First-principles data

- H/Si(100)-(2×1) (1 ML, one H per dimer atom), C atom (in C5H7CuO2; bonded to H and 2 C) of the adsorbed product of the step Si-H* + Cu(acac)2 → Si-Cu(acac)* + Hacac, areal coverage of 0.85 per square nanometer: PBEsol ΔSCF on r2SCAN+rVV10 geometries (remark: not checked against measurements; the product may have lower forms) core-level C 1s binding-energy shift (relative to C bonded to 4 H in gaseous CH4) -2.18 eV
- pristine platinum (111) substrate, C atom (bonded to 2 H, C and S) of intact adsorbed EtSH, areal coverage of 0.94 per square nanometer: RPBE ΔSCF on r2SCAN+rVV10 geometries (remark: not checked against measurements) core-level C 1s binding-energy shift (relative to C bonded to 2 H, C and S in gaseous EtSH, after adding the adsorbate-free surface's work function) -1.05 eV
- adsorbate-free cubic-phase TaN(100) with structural distortion, C atom (bonded to 3 H and C) of intact adsorbed EtCOOH, areal coverage of 0.65 per square nanometer: r2SCAN ΔSCF on r2SCAN+rVV10 geometries (remark: not checked against measurements; the thin slab distorts; the surface is metastable, as it has a lower form; the slab is probably too thin, so it may be 0.4 eV off; at best metastable, as a reacted form is lower) core-level C 1s binding-energy shift (relative to C bonded to 3 H and C in gaseous EtCOOH, after adding the adsorbate-free surface's work function) -1.74 eV, initial-state part of the C 1s shift (relative to C bonded to 3 H and C in gaseous EtCOOH, after adding the adsorbate-free surface's work function) 0.59 eV, final-state (screening) part of the C 1s shift (relative to C bonded to 3 H and C in gaseous EtCOOH, after adding the adsorbate-free surface's work function) -2.33 eV
- OH-terminated anatase TiO2(001) (4.7 terminal OH nm⁻²), C atom (bonded to 3 H and C; one of 3 alike) of intact adsorbed NEt3, areal coverage of 0.78 per square nanometer: PBEsol ΔSCF on r2SCAN+rVV10 geometries (remark: not checked against measurements; the real surface's full reconstruction is left out; at best metastable, as a reacted form is lower) core-level C 1s binding-energy shift (relative to C bonded to 3 H and C in gaseous NEt3) -0.40 eV
- Cl/Ge(100)-(2×1) (1 ML, one Cl per dimer atom), C atom (in C8H24HfN4; bonded to 3 H and N; C-N 1.45 Å; one of 6 alike) of reacted Hf(NMe2)4 (turned into C8H24ClHfN4 (with Cl from the slab, on Ge)), areal coverage of 0.78 per square nanometer: PBEsol ΔSCF on r2SCAN+rVV10 geometries (remark: not checked against measurements; other products may be lower) core-level C 1s binding-energy shift (relative to C bonded to 3 H and N in gaseous Hf(NMe2)4, a mean over 8 such atoms) -0.18 eV
- W(110) slab with a p(2×1) array of O adatoms in threefold-coordinated hollows (½ monolayer), C atom (in C6H18HfN3; bonded to 3 H and N; one of 6 alike) of the adsorbed product of the step Hf(NMe2)4 → Hf(NMe2)3* + NMe2*, areal coverage of 0.88 per square nanometer: RPBE ΔSCF on r2SCAN+rVV10 geometries (remark: not checked against measurements; the product may have lower forms) core-level C 1s binding-energy shift (relative to C bonded to 3 H and N in gaseous Hf(NMe2)4, a mean over 8 such atoms, after adding the adsorbate-free surface's work function) -0.64 eV
- (101)-oriented α-cristobalite SiO2 with a single-silanol surface concentration of 4.9 × 10¹⁴ cm⁻², C atom (in C12H31AlN3; bonded to 3 H and C; 1.8 Å above the adsorbate-free surface's top heavy atom; one of 3 alike) of reacted Al(NEt2)3 (turned into C12H31AlN3 (with H from the slab, on O)), areal coverage of 0.61 per square nanometer: HSE06 ΔSCF on r2SCAN+rVV10 geometries (remark: not checked against measurements; other products may be lower) core-level C 1s binding-energy shift (relative to C bonded to 3 H and C in gaseous Al(NEt2)3) 0.57 eV
- OH-terminated amorphous InGaZnO4 (6.9 OH nm⁻²), C atom (in C2H6AlO; bonded to 2 H, C and Al) of the adsorbed product of the step O-AlEt2* + H2O → O-AlEt(OH)* + C2H6 (earlier: AlEt3 monomer binds at O-H and loses Et as C2H6), areal coverage of 0.86 per square nanometer: PBEsol ΔSCF on r2SCAN+rVV10 geometries (remark: not checked against measurements; one small patch, and a learned potential made the glass; the surface is metastable, as it has a lower form; the product may have lower forms) core-level C 1s binding-energy shift (relative to C bonded to 2 H, C and Al in gaseous AlEt3) -1.52 eV